InGaZnO4 in a low-density amorphous state at 5.53 g/cm³, Ga atom (bonded to 4 O; 3.51 Å from the defect) at an O vacancy (charge 0; the missing O was bonded to 1 In, 1 Ga and 2 Zn; nearest metals Ga at 1.6 Å, Zn at 1.8 Å, In at 2.2 Å, Zn at 2.6 Å and Ga at 3.5 Å); r²SCAN (remark: such values missed their lab check; a learned potential made the glass); quadrupole coupling C_Q of ⁷¹Ga -7.5 MHz; field-gradient asymmetry η 0.66
a-InGaZnO (In:Ga:Zn = 2:2:1), Ga atom (bonded to 4 O at 1.84 to 1.86 Å), defect-free quenched configuration #5; r²SCAN (remark: such values missed their lab check; a learned potential made the glass); quadrupole coupling C_Q of ⁷¹Ga -7.0 MHz; field-gradient asymmetry η 0.38
Ga2O3 in the amorphous phase, Ga atom (bonded to 4 O; 3.13 Å from the defect) at an O vacancy (charge 0; the missing O was bonded to 3 Ga; nearest metals Ga at 1.1 Å, Ga at 1.7 Å, Ga at 2.6 Å, Ga at 3.1 Å and Ga at 3.5 Å); r²SCAN (remark: such values missed their lab check; a learned potential made the glass); quadrupole coupling C_Q of ⁷¹Ga -12.8 MHz; field-gradient asymmetry η 0.46
a-InGaZnO (In:Ga:Zn = 1:4:1), Ga atom (bonded to 5 O at 1.86 to 2.29 Å), defect-free quenched configuration #2; r²SCAN with semicore states (remark: such values missed their lab check; a learned potential made the glass); quadrupole coupling C_Q of ⁷¹Ga -22.5 MHz
a-InGaZnO (In:Ga:Zn = 2:1:1), Ga atom (bonded to 5 O; 2.77 Å from the defect) at an O vacancy holding two H (charge 0; as two H on metals; the missing O was bonded to 2 Ga and 1 Zn; nearest metals Ga at 1.9 Å, Zn at 1.9 Å, Ga at 2.2 Å, Ga at 2.8 Å and In at 3.6 Å); HSE06 on r²SCAN geometries (remark: such values missed their lab check; a learned potential made the glass; includes a lasting rearrangement of the glass; the sign means little, as η is near 1); quadrupole coupling C_Q of ⁷¹Ga 8.1 MHz
a-InGaZnO (In:Ga:Zn = 3:1:2), Ga atom (neighbours O at 1.82, 1.83 and 1.86 Å; H at 1.73 Å; nearest metal Zn at 2.99 Å; 1.73 Å from the defect) at an O vacancy holding one H (charge -1; as H on metal; the missing O was bonded to 1 In, 1 Ga and 2 Zn; nearest metals Zn at 1.9 Å, Ga at 1.9 Å, Zn at 2.4 Å, In at 3.2 Å and Ga at 3.4 Å); r²SCAN (remark: such values missed their lab check; a learned potential made the glass; it may ionize in a larger cell; metals trap two of the electrons, and in HSE06 such forms are almost never as stable as charge +1); quadrupole coupling C_Q of ⁷¹Ga 21.0 MHz; field-gradient asymmetry η 0.23
a-InGaZnO (In:Ga:Zn = 1:2:1), Ga atom (bonded to 4 O at 1.82 to 1.87 Å), defect-free quenched configuration #1; r²SCAN with semicore states (remark: such values missed their lab check; a learned potential made the glass; the sign means little, as η is near 1); quadrupole coupling C_Q of ⁷¹Ga 14.8 MHz
amorphous oxide of Ga and Zn in the atomic ratio 2:1, Ga atom (bonded to 4 O; 3.83 Å from the defect) at an O vacancy (charge +2; the missing O was bonded to 3 Ga; nearest metals Ga at 2.2 Å, Ga at 2.2 Å, Ga at 2.8 Å, Ga at 3.3 Å and Zn at 3.4 Å); HSE06 on r²SCAN geometries (remark: such values missed their lab check; a learned potential made the glass; includes a lasting rearrangement of the glass); quadrupole coupling C_Q of ⁷¹Ga -10.8 MHz